First-principles data

r²SCAN with a full core hole gives an O atom (neighbours Ga at 1.86 Å (which has 5 O), Ga at 1.87 Å (4 O), Ga at 1.90 Å (5 O); 3.82 Å from the defect) at an O vacancy (charge 0; the missing O was bonded to 3 Ga; nearest metals Ga at 1.5 Å, Ga at 1.8 Å, Ga at 2.1 Å, Ga at 3.2 Å and Ga at 3.5 Å) in amorphous indium-gallium oxide (1:5 In:Ga) (remark: such values missed their lab check; a learned potential made the glass) a chemical shift of the O K absorption edge onset vs. the same atom with the defect absent of 0.46 eV and an O K-edge NEXAFS centroid shift referenced to the same atom without the defect of -0.21 eV. r²SCAN on r²SCAN+rVV10 geometries gives one He atom in amorphous La₂O₃ network (remark: not checked against measurements; a learned potential made the glass; in some cells counted from a lower form of the glass, or a structure isn't fully relaxed) a dissolution energy at the most favourable site (referenced to the free gas, negative for binding, 5-cell median) of 0.17 eV. DFT-r2SCAN predicts that cleavage along a (111) plane decorated with Li interstitials in C (Fd-3m, #227) (lithium sheet concentration 4.56/nm², equivalent to 1 in every 4 primitive planar cells, neutral supercell, split at an interlayer distance of 1.54 Å) has a decohesion energy without relaxation at a separation of 2.2 Å beyond the equilibrium interplanar spacing of 6.008 J/m² and a decohesion energy for complete rigid separation of 6.267 J/m². DFT-PBEsol gives the band of the antisymmetric Si-N stretch of NH bonded to two Si (one mode per cell) at the reacting site after the step N-H* + SiMe3(NMe2) → N-SiMe3* + HNMe2 on β-Si3N4(10-10) with 4.5 NH2 and 4.5 NH per nm² (1.3 nm² cell) (remark: the product may have lower forms) a mean bond distance of the stretching bonds of 1.742 Å. r²SCAN+rVV10 gives a Hf atom (in C11H25HfN3; bonded to 3 N and 5 C, and to O of the surface) of reacted HfCp(NMe2)3 (turned into C11H25HfN3 (with H2 from the slab, on O)) on hydroxylated β-Ga2O3(010), with 5.8 terminal OH and 5.8 bridging OH per nm² (coverage 0.73 per nm²) (remark: other products may be lower) a shortest Hf–N bond of 2.08 Å, a maximum Hf–N bond length of 2.43 Å, a shortest Hf–C bond of 2.47 Å, a maximum Hf–C bond length of 2.54 Å, a Hf–O(surf) bond length of 1.94 Å and a vertical position with respect to the top non-H surface atom prior to adsorption of 1.7 Å. RPBE//rev-vdW-DF2 predicts that the loss of one Cl atom from adsorbed RhCl₃ to the Rh(111) surface, leaving RhCl₂* and Cl*, at a silicon precoverage of 9.9 atoms per nm² (in-plane cell area 1.01 nm²) (remark: a bond is so stretched that an adsorbate may be little more than its pieces; it may split as it lands) has an activation barrier relative to the adsorbed reactant of 0.17 eV. DD-PBE0 on HSE06 geometries gives an O dopant on a C site adjacent to a C-on-Si antisite in 4H-SiC (P6₃mc, #186) (4H polytype, charge +1, spin 1/2, on the hexagonal site of C and the quasi-cubic site of Si, about Cs symmetry, nucleus: Si with 4 C at 1.88 to 1.93 Å, 3.04 Å from the atom with the most spin, mean of 2 alike) an atomic spin population (Voronoi partitioning) of 0.017 electrons. HSE06-D3(BJ)//r²SCAN+rVV10 gives the ligand transfer F* + SiBr4 → Br* + SiFBr3, which hands Br to a top Mg atom (originally bonded to 5 F) on MgF2(110) (1.58 nm² cell) (remark: not checked against measurements) an energy of the deepest minimum found relative to the separated reactants of -1.31 eV. DFT-HSE06 predicts that interstitial molecular O₂ in amorphous indium zinc oxide (In:Zn = 1:2) (mean over sites beside voids) (remark: a learned potential made the glass; not checked against measurements, and a related check on crystals missed) has an effective U parameter (correlation energy) of 0.52 eV. transition-state theory with Eckart tunneling on PW6B95-D3(BJ)//ωB97X-D3(BJ) gives the oxidative addition reaction IrCl₃ + SiH₂Cl₂ → IrH(SiHCl₂)Cl₃ in the gas phase (remark: the same calculation in ωB97M-V missed its lab check on rates; overstated, as the saddle lies below the reactants; may be far slower at low pressure; another path may be far faster; strong spin-orbit coupling is left out) a log₁₀[k∞(100 °C)/(cm³ molec⁻¹ s⁻¹)] of -10.7, a log₁₀[k∞(200 °C)/(cm³ molec⁻¹ s⁻¹)] of -11.6, a log₁₀[k∞(300 °C)/(cm³ molec⁻¹ s⁻¹)] of -12.2 and a log₁₀[k∞(400 °C)/(cm³ molec⁻¹ s⁻¹)] of -12.6. HSE06 on r²SCAN geometries gives an O atom (neighbours Zn at 1.93 Å (which has 4 O), Zn at 1.97 Å (3 O), In at 2.21 Å (5 O), In at 2.49 Å (5 O); 2.77 Å from the defect) at an O vacancy with one H 2.2 Å away (charge -1; as H on metal; the missing O was bonded to 2 In and 1 Zn; the metals nearest to the vacant site are In at 1.6 Å, In at 1.8 Å, Zn at 2.3 Å, In at 3.2 Å and In at 3.3 Å) in amorphous indium-zinc oxide (1:1 In:Zn) (remark: such values missed their lab check; a learned potential made the glass; the structure isn't a minimum in HSE06; it may ionize in a larger cell; metals trap two of the electrons, and in HSE06 such forms are almost never as stable as charge +1) a nuclear quadrupole coupling constant C_Q of ¹⁷O of 2.87 MHz and an electric field gradient asymmetry parameter of 0.30. harmonic transition-state theory on optB88-vdW//rev-vdW-DF2 gives the reaction MoO2(acac)2* → MoO(acac)2* + O* on Mo(110) precovered with 9.1 NH per nm² (1.75 nm² cell, acac: acetylacetonate) (remark: the same calculation in rev-vdW-DF2 missed its lab check on clean surfaces' barriers; the layer has a lower arrangement that the search missed; the barrier may be too high, as the path starts above the reactants' lowest state; the layer rearranges into a higher form than its reference, and a lower one may exist; any barrier to entering the layer is left out; may be too fast, as any rise to the separated fragments isn't counted) a log10 of the unblocked reaction probability per gas-surface encounter at 300 °C (no blocking by the layer) of 0.0. RPBE//r²SCAN+rVV10 gives Pd(100) + 0.8 Cl/nm² (adsorbed on the bare surface) (surface area of 1.21 nm² per cell) (remark: its electronic state is in doubt; r2SCAN+rVV10 missed its lab check on level shifts; r2SCAN+rVV10's magnetism here may be an artefact) a Φ of 4.95 eV and a work-function difference, modified minus unmodified surface of 0.05 eV. HSE06-D3(BJ)//r²SCAN+rVV10 with a ωB97M-V cluster correction predicts that the reaction O-InMe2* + H2O2 → O-InMe(OMe)* + H2O (oxidant's insertion; following O-H* + InMe3 → O-InMe2* + CH4; the grafted In is bonded to one O and one OH of the surface) on α-cristobalite SiO2(101) with 4.9 single silanols per nm² (1.63 nm² cell) (remark: not checked against measurements; other bonds change too) has a reaction energy from separated reactants to separated products of -2.77 eV, a reaction energy ΔE from non-interacting reactants to adsorbed products, desorption not included of -3.33 eV and a gaseous product desorption energy of 0.56 eV. r²SCAN ΔSCF on r²SCAN+rVV10 geometries predicts that a surface Ge atom (bonded to 3 Ge, and to Si of the adsorbate; 0.4 Å below the adsorbate-free surface's top heavy atom) beside the adsorbed product of the step SiH2(NEt2)2 → SiH2(NEt2)* + NEt2* on clean (100) surface of germanium with p(2×2) ordering of buckled dimers (adsorbed at an areal density of 0.78/nm²) (remark: its lab check passed, but had no case like this; a 3p hole stands in for the 3d one; the product may have lower forms) has a Ge 3d5/2 core ionization energy (relative to the vacuum level of the surface with no adsorbate, calibrated using one experimental peak) of 33.52 eV, an EB(Ge 3d5/2) − EB(substrate Ge 3d5/2) of -0.28 eV, an initial-state contribution to the Ge 3d5/2 core-level shift relative to the substrate peak of -0.36 eV and a final-state term of ΔEB(Ge 3d5/2) relative to the substrate peak of 0.08 eV. r²SCAN+rVV10 on rev-vdW-DF2 geometries predicts that an ordered monolayer of the amine C8H19N (R-NH2 → RNH2*, R = octyl) on bare CoSi2(111), ending in a Si-Co-Si trilayer (remark: not checked against measurements; a small difference, which magnifies errors; at one density or more, not every molecule is bonded to the surface) has an energy change per molecule added on taking the packing density from 3.28 to 4.10 per nm² (negative if energy is released) of -0.9 eV and an energy change per molecule added on taking the packing density from 4.10 to 5.47 per nm² (negative if energy is released) of 0.0 eV. PBE0-D3(BJ)//ωB97X-D3(BJ) gives the gas-phase ligand exchange Ru(MeCp)2 + Al(CH3)3 → Ru(MeCp)(CH3) + Al(MeCp)(CH3)2 (remark: not checked against measurements; one step's saddle wasn't found in DFT) an enthalpy of the singlet transition state for step 1 of 2 relative to the separated reactants at 298 K of 131.8 kJ/mol. ωB97M-V/SMD//B3LYP-D4 predicts that the aqueous oxidation of the Ge-Si bond of Ge(OH)-Si at a corner of a ten-atom cage cut from silicon and capped with H, as on a (111) face, with Si elsewhere (a cluster model of SiGe) by HO2⁻ (3 further explicit waters, etchant at 1 mol/L, multistep oxidation) (remark: this method missed its lab check; ωB97M-V's barriers for Ge and SiGe are far above those from measured etch rates) has a Δ‡G at 25 °C (greatest increase from the reactants or any preceding local minimum) of 30.5 kJ/mol and a lg(k/s⁻¹) per bond from Eyring theory at 25 °C and c(etchant) = 1 mol/L of 7.5. rev-vdW-DF2 gives Ru(C₆H₆) on the mixed aluminum/ruthenium-terminated RuAl (110) surface a minimum Ru-Ru bond length between adsorbate and surface of 2.46 Å, a minimum adsorbate–surface Ru–Al distance of 2.76 Å, a r_max(Ru–C), adsorbate-internal bonds of 2.29 Å and a d_max(C-C) within the adsorbate of 1.43 Å. r²SCAN on r²SCAN+rVV10 geometries predicts that an O atom (bonded to O and 2 Hf of the surface) of adsorbed atomic O on monoclinic HfO₂ with a fluorinated (001) face carrying bridging fluorine at an areal density of 7.6 nm⁻² (adsorbed at an areal density of 0.95/nm²) (remark: one of several forms of this termination; the surface is metastable, as it has a lower form) has an O Bader charge (ground state) of -0.63 e. detailed balance with unit sticking on r²SCAN+rVV10//rev-vdW-DF2 predicts that SiCl2 adsorbed on Mo/Si-terminated tetragonal MoSi2(110) (remark: the same calculation in rev-vdW-DF2 missed its lab check on binding energies) has a desorption rate constant at 200 °C, log10(k/s⁻¹) of -13.1, a desorption rate constant at 300 °C, log10(k/s⁻¹) of -7.9 and a desorption rate constant at 400 °C, log10(k/s⁻¹) of -4.2. r²SCAN-D4/SMD//B3LYP-D4 with no outer waters gives the aqueous half-reaction [VO2F3]²⁻ + H⁺ + e⁻ ⇌ [VOF3(OH)]²⁻ (remark: the same calculation in ωB97M-V/SMD missed its lab check; the method's mean absolute error on like measurements is 0.26 V) an E⁰ vs. standard hydrogen electrode of 0.18 V. DFT-r2SCAN predicts that an O atom (bonded to 2 In and 1 Ga; 2.78 Å from the defect) at interstitial H (charge +1; as a hydroxyl; nearest metals Zn at 2.4 Å, In at 2.5 Å, Zn at 2.5 Å, Ga at 2.6 Å and Zn at 2.7 Å) in a-InGaZnO (In:Ga:Zn = 3:2:1) (remark: not checked against measurements; a learned potential made the glass; without the cell's charged background, about 0.2 eV higher per unit of positive charge; with the core hole its sign may differ) has an initial-state ΔBE(O 1s) vs. the O mean in the defect-free film of -0.41 eV and an initial-state contribution to the O 1s binding energy shift, referenced to the same atom with no defect present of 0.00 eV. DFT-r2SCAN gives a P vacancy adjacent to a Si dopant on a Ga site in GaP (charge 0, atom: P with 1 Si at 2.32 Å and 3 Ga at 2.36 to 2.38 Å, 2.3 Å from the defect) (remark: the vacancy's electrons may be shared out unevenly) a net Bader charge on P in the ground state of -0.97 e and a P Bader charge variation ΔQ with respect to the perfect lattice of -0.17 e. DD-r²SCAN predicts that an In-on-As antisite in CuAu-I ordered In₀.₅Ga₀.₅As (ordered alloy, ground-state structure in each charge state) (remark: the spin is unsure; not checked against measurements) has a lowest principal value of the defect elastic dipole, q = +1, Fermi energy at the valence-band maximum (expansion positive) of -1.6 eV, an intermediate principal value of the elastic dipole tensor (positive = expansive) for charge state +1, Fermi level at the VBM of 5.9 eV and a highest principal component of the elastic dipole tensor, P_max (charge state +1, Fermi level at the valence band maximum, positive for expansion of the host) of 14.3 eV. DFT-r2SCAN gives a B dopant on a Be site adjacent to a B dopant on a Be site in alpha-BeO (charge -2, C1 symmetry, atom: the defect's B with the shorter distance to its nearest O, with 2 O, 1 B and 2 Be as neighbours) a highest single-atom vibrational wavenumber with all other atoms frozen of 1126 cm⁻¹, a single-atom vibrational frequency along the axis of intermediate stiffness with all other atoms frozen of 792 cm⁻¹ and an Einstein-oscillator wavenumber ν̃_E for one atom vibrating along its axis of smallest force constant in an otherwise rigid lattice of 664 cm⁻¹. HISS gives an N dangling bond (backed by two Si and one Ga) with O in place of the N near the interface of Si3N4 on the polar faces of Al0.25Ga0.75N (1.1 Å into the amorphous Si3N4 from interface 1, the metal face, (0001), of Al0.25Ga0.75N against Si3N4) (remark: one site in one model; shallow levels aren't counted) a sole stable charge state within the Al₀.₂₅Ga₀.₇₅N band gap of 0.00 e. rev-vdW-DF2 predicts that the reaction Si3H8* → SiH3SiH2SiH2* + H* on Si-terminated tetragonal WSi2(112) precovered with 4.8 CH3 per nm² (1.24 nm² cell) has a Si-H bond length in the transition state (breaking bond) of 1.57 Å, a ν_imag of the transition state (magnitude, slab frozen) of 14 cm⁻¹, a q_Bader(ads) at the TS of -0.01 e and a ΔE_ZPE‡ for the forward reaction of -0.02 eV. r²SCAN-D4//ωB97X-D3(BJ) predicts that the gas-phase ion-pair formation e⁻ + Hf(OMe)4(NMe3) → Hf(OMe)3(NMe3)⁺ + OCH3⁻ + e⁻ (remark: not checked against measurements) has a thermochemical threshold at 0 K of 7.42 eV. r²SCAN ΔSCF predicts that an O atom (neighbours Ga at 1.85 Å (which has 4 O), In at 2.11 Å (6 O), In at 2.19 Å (4 O); 2.78 Å from the defect) at interstitial H (charge -1; as H on metal; nearest metals In at 1.8 Å, In at 1.9 Å, In at 3.1 Å, In at 3.3 Å and Ga at 3.4 Å) in a-InGaZnO (In:Ga:Zn = 3:1:1) (remark: not checked against measurements; a learned potential made the glass; usually not the lowest form at this charge; without the cell's charged background, about 0.2 eV higher per unit of positive charge) has an O 1s XPS binding energy shift vs. the mean over O atoms in the defect-free film of -0.24 eV. DFT-r2SCAN predicts that an interstitial F atom in Ta₄N₃ (I4/mmm, #139) (P_F₂ = 1 bar, solid solution only, compounds not considered) (remark: not checked against measurements) has a log10 of the equilibrium concentration of dissolved F in atoms per host atom at 100 °C of -5.2, a log10 of the equilibrium concentration of dissolved F in atoms per host atom at 400 °C of -4.7 and a log10 of the equilibrium concentration of dissolved F in atoms per host atom at 800 °C of -4.4. HSE06 on r²SCAN geometries gives an O atom (neighbours Ga at 1.84 Å (which has 3 O), Ga at 1.87 Å (5 O), In at 2.18 Å (5 O); 3.15 Å from the defect) at an O vacancy holding one H (charge 0; as H on metal; the missing O was bonded to 1 In and 2 Ga; nearest metals Ga at 1.8 Å, In at 2.1 Å, Ga at 2.8 Å, In at 3.5 Å and Ga at 3.7 Å) in amorphous indium-gallium oxide (1:1 In:Ga) (remark: a learned potential made the glass; it may ionize in a larger cell; this form is never the stable one in HSE06) a s-orbital spin population in the atom's PAW sphere of 0.007 electrons and a p spin population ρp inside the atom's PAW sphere of 0.050 electrons.